Simulation summary

tetragonal MnNi₂Cu in P4/mmm, #123 was studied in r²SCAN, where its reflectance (450 nm) equals 52 %, its reflectance (550 nm) equals 52 %, its reflectance (633 nm) equals 55 % and its reflectance (650 nm) equals 56 %.
orthorhombic Ba₂RhPtBi₄ in Amm2, #38 was studied in r²SCAN+rVV10 (remark: metallic, and in good metals electrons carry most of the heat), where its bulk over shear modulus equals 2.73, its longitudinal sound speed equals 3.00 km/s, its transverse sound speed equals 1.49 km/s, its mean sound speed equals 1.67 km/s, its Debye temperature equals 160 K and its minimum lattice thermal conductivity equals 0.34 W/(m K).
monoclinic Fe₃Pd₈ in C2/m, #12 was studied in r²SCAN (remark: metallic, and in good metals electrons carry most of the heat), where its bulk over shear modulus equals 3.04, its longitudinal sound speed equals 4.96 km/s, its transverse sound speed equals 2.37 km/s, its mean sound speed equals 2.67 km/s, its Debye temperature equals 327 K and its minimum lattice thermal conductivity equals 0.92 W/(m K).
Within r²SCAN, monoclinic Fe₂Pd₈As in C2/m, #12 is found to have a magnetisation of 0.60 T and a spin polarisation at Fermi level of -38 %.
orthorhombic Tb₃Zn₁₁ in Immm, #71 was studied in r²SCAN, where its states at the Fermi level equals 0.41 per eV per atom.
orthorhombic BaCN₂ in Pnma, #62 was studied in r²SCAN, where its volume equals 19.7 Å³ per atom.
tetragonal MgZrPd₂Bi₂ in I-42d, #122 was studied in r²SCAN, where its volume equals 22.6 Å³ per atom.
Within r²SCAN, monoclinic Tb₂Fe₂Si₂C in C2/m, #12 (remark: 4f moments left out) is found to have a log moment slope with log volume of 3.44 and a hydrostatic bulk modulus of 106 GPa.
Within r²SCAN, orthorhombic Zr₂Au₃Al₄ in Cmce, #64 is found to have a mean Bader basin volume (Zr) of 16.5 Å³, a mean Bader basin volume (Au) of 28.9 Å³ and a mean Bader basin volume (Al) of 9.6 Å³.
hexagonal La₂PdCuGe₂ in P-6m2, #187 was studied in r²SCAN, where its permittivity at 633 nm (ε1) equals -3.5 and its permittivity at 633 nm (ε2) equals 9.2.
Within r²SCAN+rVV10, rhombohedral La₈IrPt₃Te₄ in R-3m, #166 is found to have a mean Bader charge (La) of 1.55 e, a mean Bader charge (Ir) of -1.95 e, a mean Bader charge (Pt) of -1.78 e and a mean Bader charge (Te) of -1.28 e.
tetragonal CaAu₂Ge₂ in I4/mmm, #139 was studied in r²SCAN, where its plasma frequency equals 5.85 eV, its rms Fermi velocity equals 9.81 ×10⁵ m/s, its resistivity times mean free path equals 14.3 ×10⁻¹⁶ Ω m², its lowest plasma frequency equals 5.26 eV, its highest plasma frequency equals 6.89 eV and its resistivity times mean free path along best axis equals 10.9 ×10⁻¹⁶ Ω m².
Within r²SCAN, cubic CrGa₄ in Im-3m, #229 is found to have a field gradient Vzz (Cr) of 0.00 ×10²¹ V/m², a field gradient Vzz (Ga) of -19.4 ×10²¹ V/m², a field gradient's asymmetry (Ga) of 0.00, a quadrupole coupling size (Ga) of 80.1 MHz and a highest NQR line (Ga) of 40.1 MHz.
Within r²SCAN+rVV10, orthorhombic SrAl₂Te₄ in Cccm, #66 is found to have a bulk modulus of 28 GPa.
Within HSE06, LiMgPaS4 in Imma is found to have a calculated band gap of 2.93 eV.
LaRuRh2B in P4/mmm was studied in r²SCAN (remark: metallic, and in good metals electrons carry most of the heat), where its electronic thermal conductivity by Wiedemann Franz at 300 K equals 35 W/(m K), its bulk over shear modulus equals 2.25, its longitudinal sound speed equals 5.40 km/s, its transverse sound speed equals 2.85 km/s, its mean sound speed equals 3.19 km/s, its Debye temperature equals 381 K and its minimum lattice thermal conductivity equals 1.0 W/(m K).
Lu2S2BrCl in Pmm2 was studied in r²SCAN+rVV10, where its volume equals 26.3 Å³ per atom.
cubic La₁₂Ni₆Zn in Im-3, #204 was studied in r²SCAN, where its elastic constant (C11) equals 60.9 GPa, its elastic constant (C12) equals 26.7 GPa and its elastic constant (C44) equals 11.1 GPa.
hexagonal ScIrSn in P6₃/mmc, #194 was studied in r²SCAN, where its states at Fermi level with spin-orbit coupling equals 0.40 per eV per atom.
monoclinic BaEuI₂Br₂ in P2/c, #13 was studied in r²SCAN+rVV10, where its electron mass (at 15° from [101]) equals 0.70 m_e, its electron mass (at 13° from [10−1]) equals 1.1 m_e and its electron mass (along b) equals 1.6 m_e.
tetragonal Ac₂HfO₂N₂ in I4/mmm, #139 was studied in r²SCAN, where its electron mass (in the ab plane) equals 0.47 m_e and its electron mass (along c) equals 0.52 m_e.
orthorhombic MnTa₂O₆ in Pbcn, #60 was studied in r²SCAN+U, where its mean Bader basin volume (Mn) equals 9.8 Å³, its mean Bader basin volume (Ta) equals 9.3 Å³ and its mean Bader basin volume (O) equals 13.0 Å³.
Within r²SCAN, hexagonal Zn₂Ti₃O₈ in P6₃mc, #186 is found to have an elastic constant (C11) of 352 GPa, an elastic constant (C12) of 137 GPa, an elastic constant (C13) of 94.8 GPa, an elastic constant (C33) of 198 GPa and an elastic constant (C44) of 23.8 GPa.
Within r²SCAN, rhombohedral Pt₂AgAu in R-3m, #166 is found to have a colour CIELAB (L*) of 83, a colour CIELAB (a*) of 0.00, a colour CIELAB (b*) of 4 and a colour CIELAB (C*) of 4.
AgCuHg2F8 in P-1 was studied in r²SCAN, where its energy above hull equals 35 meV/atom, its cohesive energy equals 2.80 eV/atom, its density equals 7.27 g/cm³ and its formation energy with spin-orbit coupling equals -1.559 eV/atom.
PdTe in Imm2 was studied in r²SCAN, where its states at the Fermi level equals 0.55 per eV per atom.
orthorhombic NiZnGa in Pmmm, #47 was studied in r²SCAN, where its states at the Fermi level equals 0.36 per eV per atom.
Within r²SCAN, tetragonal YTiSn in P4/nmm, #129 (remark: metallic, and in good metals electrons carry most of the heat) is found to have a bulk over shear modulus of 1.81, a longitudinal sound speed of 4.89 km/s, a transverse sound speed of 2.76 km/s, a mean sound speed of 3.07 km/s, a Debye temperature of 316 K and a minimum lattice thermal conductivity of 0.69 W/(m K).
Within r²SCAN, rhombohedral Ni₃AuSi₆ in R-3m, #166 is found to have an elastic constant (C11) of 276 GPa, an elastic constant (C12) of 138 GPa, an elastic constant (C13) of 75.7 GPa, an elastic constant (C33) of 353 GPa, an elastic constant (C44) of 41.0 GPa and an elastic constant (C14) of -1.6 GPa.
orthorhombic Y₆Zn₅Sn in Immm, #71 was studied in r²SCAN, where its shear modulus equals 38.3 GPa, its Young's modulus equals 96.3 GPa, its Poisson ratio equals 0.26, its density equals 5.81 g/cm³, its hydrostatic bulk modulus equals 65.7 GPa and its universal anisotropy index equals 0.77.
Mg3IrPd2Sn3 in P-62m was studied in r²SCAN, where its mean Bader basin volume (Mg) equals 5.8 Å³, its mean Bader basin volume (Ir) equals 30.2 Å³, its mean Bader basin volume (Pd) equals 23.0 Å³ and its mean Bader basin volume (Sn) equals 24.1 Å³.
Sc5IrAg4 in P4/mmm was studied in r²SCAN, where its width of hyperbolic range equals 0.00 eV and its mean interband ε2 from 800 to 2500 nm equals 14.